First-principles data

NaCl-type TbP by r2SCAN meta-GGA → mean Bader basin volume (Tb) 16.7 Å³, mean Bader basin volume (P) 29.5 Å³
In2Sr2O5 in C2/m by r2SCAN meta-GGA → mean Bader basin volume (Sr) 16.4 Å³, mean Bader basin volume (In) 12.6 Å³, mean Bader basin volume (O) 15.0 Å³
Zn3Pt4Mn2 in C2/m by r2SCAN meta-GGA → mean Bader basin volume (Mn) 10.2 Å³, mean Bader basin volume (Pt) 19.0 Å³, mean Bader basin volume (Zn) 11.2 Å³
GaRh2Sc in Fm-3m by r2SCAN meta-GGA → mean Bader basin volume (Sc) 9.3 Å³, mean Bader basin volume (Rh) 18.5 Å³, mean Bader basin volume (Ga) 12.8 Å³
NiFe3As4 in Pm by r2SCAN meta-GGA → mean Bader basin volume (Fe) 10.7 Å³, mean Bader basin volume (Ni) 11.0 Å³, mean Bader basin volume (As) 17.3 Å³
NiFe2Cr in I-4m2 by r2SCAN meta-GGA → mean Bader basin volume (Cr) 10.6 Å³, mean Bader basin volume (Fe) 11.8 Å³, mean Bader basin volume (Ni) 12.7 Å³
AgCuPd2Sc4 in R-3m by r2SCAN meta-GGA → mean Bader basin volume (Sc) 11.3 Å³, mean Bader basin volume (Pd) 26.8 Å³, mean Bader basin volume (Cu) 21.5 Å³, mean Bader basin volume (Ag) 24.5 Å³
Fe(NH3)2PO4 in Pnma by r2SCAN+U → mean Bader basin volume (Fe) 7.7 Å³, mean Bader basin volume (P) 2.8 Å³, mean Bader basin volume (O) 15.3 Å³, mean Bader basin volume (N) 15.1 Å³, mean Bader basin volume (H) 3.4 Å³
AuBiBr6 in P-1 by r2SCAN+rVV10 → mean Bader basin volume (Bi) 21.3 Å³, mean Bader basin volume (Au) 23.0 Å³, mean Bader basin volume (Br) 33.9 Å³
ScGaAl2S6 in C2/c by r2SCAN meta-GGA → mean Bader basin volume (Sc) 10.1 Å³, mean Bader basin volume (Ga) 10.7 Å³, mean Bader basin volume (Al) 5.3 Å³, mean Bader basin volume (S) 28.6 Å³
Pt2Y3Ge3 in Cmcm by r2SCAN meta-GGA → mean Bader basin volume (Y) 15.5 Å³, mean Bader basin volume (Pt) 25.7 Å³, mean Bader basin volume (Ge) 21.8 Å³
Ga5Ir2Sr5 in C2/m by r2SCAN meta-GGA → mean Bader basin volume (Sr) 21.2 Å³, mean Bader basin volume (Ir) 32.2 Å³, mean Bader basin volume (Ga) 32.2 Å³
SrWO4 in P21/c by r2SCAN meta-GGA → mean Bader basin volume (Sr) 16.9 Å³, mean Bader basin volume (W) 11.4 Å³, mean Bader basin volume (O) 16.5 Å³
NiPaU2S5 in Cmc21 by r2SCAN meta-GGA → mean Bader basin volume (Ni) 12.2 Å³, mean Bader basin volume (Pa) 19.8 Å³, mean Bader basin volume (U) 20.4 Å³, mean Bader basin volume (S) 22.5 Å³
Ba2Pt6AlGe in C2/m by r2SCAN meta-GGA → mean Bader basin volume (Ba) 25.2 Å³, mean Bader basin volume (Pt) 24.5 Å³, mean Bader basin volume (Al) 6.6 Å³, mean Bader basin volume (Ge) 15.1 Å³
Zr6MnTe2 in P-62m by r2SCAN meta-GGA → mean Bader basin volume (Zr) 18.5 Å³, mean Bader basin volume (Mn) 22.7 Å³, mean Bader basin volume (Te) 30.4 Å³
Zn2Cu2Ti2Zr in C2/m by r2SCAN meta-GGA → mean Bader basin volume (Zr) 16.4 Å³, mean Bader basin volume (Ti) 12.0 Å³, mean Bader basin volume (Cu) 15.7 Å³, mean Bader basin volume (Zn) 17.9 Å³
La3Se5 in P63/mcm by r2SCAN+rVV10 → mean Bader basin volume (La) 21.0 Å³, mean Bader basin volume (Se) 30.1 Å³
Fe4Ti3P4 in Immm by r2SCAN meta-GGA → mean Bader basin volume (Ti) 9.4 Å³, mean Bader basin volume (Fe) 10.6 Å³, mean Bader basin volume (P) 15.8 Å³
Ga2AuSr8 in C2/m by r2SCAN meta-GGA → mean Bader basin volume (Sr) 28.1 Å³, mean Bader basin volume (Au) 67.0 Å³, mean Bader basin volume (Ga) 62.8 Å³
UCr2O6 in P-31m by r2SCAN+U → mean Bader basin volume (Cr) 7.5 Å³, mean Bader basin volume (U) 14.2 Å³, mean Bader basin volume (O) 11.9 Å³
Au2Zr2Mg in P4/mbm by r2SCAN meta-GGA → mean Bader basin volume (Mg) 8.2 Å³, mean Bader basin volume (Zr) 16.1 Å³, mean Bader basin volume (Au) 31.1 Å³
CuRuY2C in P4/mmm by r2SCAN meta-GGA → mean Bader basin volume (Y) 15.7 Å³, mean Bader basin volume (Ru) 24.0 Å³, mean Bader basin volume (Cu) 25.5 Å³, mean Bader basin volume (C) 12.5 Å³
SnBi2Ag3Te6 in C2/m by r2SCAN+rVV10 → mean Bader basin volume (Ag) 20.6 Å³, mean Bader basin volume (Bi) 26.6 Å³, mean Bader basin volume (Sn) 24.2 Å³, mean Bader basin volume (Te) 33.6 Å³